Computed values

K3Sr2OsO6 (No. 12) was studied in r²SCAN shifted to the HSE06 gap, where its onset of direct absorption at 1 per μm equals 3.05 eV, its calculated onset above band gap equals 0.09 eV, its onset of direct absorption at 10 per μm equals 3.14 eV, its direct absorption at 589 nm equals 0.00 per μm and its efficiency of an ideal solar cell 0.5 μm thick by direct absorption equals 2.3 %. KFe(CO3)2 (No. 148) was studied in r²SCAN+U shifted to the HSE06 gap, where its onset of direct absorption at 1 per μm equals 3.67 eV, its calculated onset above band gap equals 0.13 eV, its onset of direct absorption at 10 per μm equals 3.81 eV, its direct absorption at 589 nm equals 0.00 per μm and its efficiency of an ideal solar cell 0.5 μm thick by direct absorption equals 0.6 %. Within r²SCAN+U shifted to the HSE06 gap, Na9Co2O7 (No. 29) is found to have an onset of direct absorption at 1 per μm of 3.46 eV, a calculated onset above band gap of 0.54 eV, an onset of direct absorption at 10 per μm of 3.67 eV, a direct absorption at 589 nm of 0.00 per μm and an efficiency of an ideal solar cell 0.5 μm thick by direct absorption of 1.9 %. Within r²SCAN shifted to the HSE06 gap, RbAlMo2O8 (No. 164) is found to have an onset of direct absorption at 1 per μm of 5.56 eV, a calculated onset above band gap of 0.13 eV, an onset of direct absorption at 10 per μm of 5.69 eV, a direct absorption at 589 nm of 0.00 per μm and an efficiency of an ideal solar cell 0.5 μm thick by direct absorption of 0.0 %. K2DyHoO4 (No. 10) was studied in r²SCAN shifted to the HSE06 gap (remark: 4f levels left out), where its onset of direct absorption at 1 per μm equals 5.77 eV, its calculated onset above band gap equals 0.22 eV, its onset of direct absorption at 10 per μm equals 5.90 eV, its direct absorption at 589 nm equals 0.00 per μm and its efficiency of an ideal solar cell 0.5 μm thick by direct absorption equals 0.0 %. Within r²SCAN+rVV10 shifted to the HSE06 gap, NaPbYBr6 (P-31c) is found to have an onset of direct absorption at 1 per μm of 4.44 eV, a calculated onset above band gap of 0.27 eV, an onset of direct absorption at 10 per μm of 4.58 eV, a direct absorption at 589 nm of 0.00 per μm and an efficiency of an ideal solar cell 0.5 μm thick by direct absorption of 0.0 %. ordered BaBr0.5Cl1.5 (No. 115) was studied in r²SCAN+rVV10 shifted to the HSE06 gap, where its onset of direct absorption at 1 per μm equals 6.65 eV, its calculated onset above band gap equals 0.26 eV, its onset of direct absorption at 10 per μm equals 7.08 eV, its direct absorption at 589 nm equals 0.00 per μm and its efficiency of an ideal solar cell 0.5 μm thick by direct absorption equals 0.0 %. LiTl(SeO4)2 (No. 12) was studied in r²SCAN shifted to the HSE06 gap, where its onset of direct absorption at 1 per μm equals 4.06 eV, its calculated onset above band gap equals 0.89 eV, its onset of direct absorption at 10 per μm equals 4.53 eV, its direct absorption at 589 nm equals 0.00 per μm and its efficiency of an ideal solar cell 0.5 μm thick by direct absorption equals 0.9 %. Within r²SCAN shifted to the HSE06 gap, MgO (No. 156) is found to have an onset of direct absorption at 1 per μm of 5.26 eV, a calculated onset above band gap of 0.04 eV, an onset of direct absorption at 10 per μm of 5.78 eV, a direct absorption at 589 nm of 0.00 per μm and an efficiency of an ideal solar cell 0.5 μm thick by direct absorption of 0.0 %. KLiPbCl6 (No. 149) was studied in r²SCAN+rVV10 shifted to the HSE06 gap, where its onset of direct absorption at 1 per μm equals 2.92 eV, its calculated onset above band gap equals 0.06 eV, its onset of direct absorption at 10 per μm equals 3.14 eV, its direct absorption at 589 nm equals 0.00 per μm and its efficiency of an ideal solar cell 0.5 μm thick by direct absorption equals 5.4 %. Within r²SCAN+rVV10 shifted to the HSE06 gap, Cs2Ge2S5 (C2/c) is found to have an onset of direct absorption at 1 per μm of 3.84 eV, a calculated onset above band gap of 0.16 eV, an onset of direct absorption at 10 per μm of 3.99 eV, a direct absorption at 589 nm of 0.00 per μm and an efficiency of an ideal solar cell 0.5 μm thick by direct absorption of 0.2 %. Within r²SCAN+U shifted to the HSE06 gap, YFe(AsO4)2 (No. 119) is found to have an onset of direct absorption at 1 per μm of 3.63 eV, a calculated onset above band gap of 0.11 eV, an onset of direct absorption at 10 per μm of 3.80 eV, a direct absorption at 589 nm of 0.00 per μm and an efficiency of an ideal solar cell 0.5 μm thick by direct absorption of 0.8 %. Within r²SCAN shifted to the HSE06 gap, CaSnGeO5 (C2/c) is found to have an onset of direct absorption at 1 per μm of 4.95 eV, a calculated onset above band gap of 0.43 eV, an onset of direct absorption at 10 per μm of 5.71 eV, a direct absorption at 589 nm of 0.00 per μm and an efficiency of an ideal solar cell 0.5 μm thick by direct absorption of 0.0 %. Within r²SCAN shifted to the HSE06 gap, BaGeF6 (No. 148) is found to have an onset of direct absorption at 1 per μm of 9.15 eV, a calculated onset above band gap of 0.44 eV, an onset of direct absorption at 10 per μm of 9.65 eV, a direct absorption at 589 nm of 0.00 per μm and an efficiency of an ideal solar cell 0.5 μm thick by direct absorption of 0.0 %. CoZrSbO6 (P42nm) was studied in r²SCAN+U shifted to the HSE06 gap, where its onset of direct absorption at 1 per μm equals 3.02 eV, its calculated onset above band gap equals 0.32 eV, its onset of direct absorption at 10 per μm equals 3.37 eV, its direct absorption at 589 nm equals 0.00 per μm and its efficiency of an ideal solar cell 0.5 μm thick by direct absorption equals 4.3 %. Within r²SCAN shifted to the HSE06 gap, LaP3O9 (No. 9) is found to have an onset of direct absorption at 1 per μm of 7.61 eV, a calculated onset above band gap of 0.13 eV, an onset of direct absorption at 10 per μm of 7.79 eV, a direct absorption at 589 nm of 0.00 per μm and an efficiency of an ideal solar cell 0.5 μm thick by direct absorption of 0.0 %.